Compound, Space group, System, Functional, Result
HgHfO3, #148, -, "a learned potential, on a structure that the potential relaxed and DFT didn't", "volume by a learned potential, on a structure that it relaxed and DFT didn't 13.40 Å³ per atom; formation energy by a learned potential, on a structure that it relaxed and DFT didn't -2.417 eV per atom; energy above rivals by a learned potential, on a structure that it relaxed and DFT didn't 109 meV per atom"
PtRuTe4, #14, -, r2SCAN+rVV10, shear modulus 53 GPa; Young's modulus 137 GPa
VRh3, #221, (211)-oriented surface, r2SCAN meta-GGA, surface energy 2.77 J/m2
lithium calcium silicate, #121, -, r2SCAN meta-GGA, magnetic moment 0.00 μB/atom